DFT results

MACE-MPA-0 (machine-learned potential) gives IrAsSe (No. 198) a formation energy from the elements of -0.51 eV atom⁻¹. PBEsol predicts that a (10-10)-oriented MgCd2Se3 surface (No. 164) (slab thickness = 6.8 Å) has a specific surface energy of 0.67 J m⁻². r2SCAN+rVV10+SOC gives a 2D sheet of HfSn3S4Se4 (No. 8) (1L nanosheet) (remark: doubtful: it includes the strain energy of another functional's geometry) a formation energy from the elements of -0.70 eV atom⁻¹. PET-OMAD-S (machine-learned potential) gives a neutral vacancy on the In sublattice in PdAu4In (No. 12) (36-atom supercell, elemental reference states) an E_f of 1.40 eV. HSEsol gives a neutral Rh interstitial in Ba2Rh (No. 164) (36-atom supercell) (remark: doubtful: the cells may differ in a second way, such as a distortion that only some of them made, so their differences needn't come from the stated change) a density of electronic states g(E) within roughly 0.4 eV on either side of the Fermi level of 0.538 states/eV per atom. r2SCAN+SOC gives ThTlTe2Br (No. 11) a me* of 1.11 mₑ. LDA predicts that a Br-on-S substitution (site 4 of 4) in ZrSn3S8 (No. 164) (sublattice concentration 1/24) has a calculated occupied-unoccupied gap of 0.000 eV. HSE06 predicts that Ni5Cu2 (No. 12) has a net magnetic moment μ of 0.66 μ_B/atom. PBEsol+DMFT predicts that NiSb2 (nickel diantimonide) (No. 205) has a largest screened d-shell local moment in the paramagnetic phase of 0.054 μB and a maximum short-time (τ = 0) d-shell moment of 0.990 μB. MS1 predicts that the (100) surface of CaCo2Sn2 (I4/mmm) (8.3 Å film) has a workfunction of 3.89 eV. PBEsol gives a (11-20)-oriented TiCoAl2 surface (No. 160) (slab thickness = 4.3 Å) a density of electronic states g(E) within roughly 0.2 eV on either side of the Fermi level of 0.936 states/eV per atom. r²SCAN gives a neutral vacancy on the Ba sublattice in Ba6Ga5O (No. 167) (24-atom supercell) (remark: doubtful: the average over energy may be far from the value at the Fermi level itself, and can even change the other way) a density of electronic states g(E) within roughly 0.4 eV on either side of the Fermi level of 0.424 states/eV per atom. PBEsol predicts that RaMnSbF (P4/nmm) (remark: not the ground state) has an elastic tensor component C13 of 39.88 GPa, an elastic tensor component C33 of 45.93 GPa, an elastic tensor component C44 of 22.39 GPa, a highest spin moment of any atom of 3.616 μB, a νH of 0.336 and an aggregate compressional wave velocity VP of 3.038 km s⁻¹. r²SCAN gives a (11-20)-oriented CrMo3C2N2 surface (No. 156) (slab thickness = 5.6 Å) (remark: doubtful) a highest spin moment of any atom of 1.969 μB. LDA predicts that a sheet of VTe4 (P4/nbm) (1 layer) has a density of electronic states g(E) within roughly 0.2 eV on either side of the Fermi level of 0.264 states/eV per atom and a highest spin moment of any atom of 1.733 μB. PBEsol gives La3Rh2PtSn3 (No. 189) a density of electronic states g(E) within roughly 0.2 eV on either side of the Fermi level of 0.587 states/eV per atom, a Voigt–Reuss–Hill shear modulus of 43.85 GPa, a Young's modulus (Voigt–Reuss–Hill average) of 115.7 GPa, an elastic tensor component C11 of 153.3 GPa, an elastic tensor component C12 of 75.24 GPa and an elastic tensor component C13 of 83.82 GPa. PET-OMat-S (machine-learned potential) predicts that a (11-20)-oriented RbMgCrBr6 surface (No. 149) (slab thickness = 10.0 Å) has a specific surface energy of 0.17 J m⁻². HSE06 predicts that Sc2Nb2Fe2Si3Ge (No. 8) (remark: doubtful: it includes the strain energy of another functional's geometry) has a formation energy from the elements of -0.37 eV atom⁻¹. r2SCAN+D3(BJ) predicts that a (10-11)-oriented MgZn2N2 surface (No. 164) (slab thickness = 12.8 Å) has a specific surface energy of 1.43 J m⁻². LDA predicts that Zr2Ti2C3N (No. 166) (remark: doubtful: it includes the strain energy of another functional's geometry) has a formation energy from the elements of -1.27 eV atom⁻¹. HSE06 predicts that a (010)-oriented LaNi2Zn5 surface (No. 71) (slab thickness = 3.6 Å) has a calculated energy band gap of 0.00 eV. PBEsol gives SrZnSi (No. 187) a density of electronic states g(E) within roughly 0.4 eV on either side of the Fermi level of 0.372 states/eV per atom, a Voigt–Reuss–Hill shear modulus of 40.14 GPa, a Young's modulus (Voigt–Reuss–Hill average) of 97.03 GPa, an elastic tensor component C11 of 132.2 GPa, an elastic tensor component C12 of 37.14 GPa and an elastic tensor component C13 of 20.40 GPa. PBEsol+SOC predicts that Y8IrSi15 (No. 187) has a density of electronic states g(E) within roughly 0.4 eV on either side of the Fermi level of 0.410 states/eV per atom. HSE06 gives a (11-20)-oriented CaAuAs surface (No. 186) (slab thickness = 8.8 Å) a calculated energy band gap of 1.15 eV.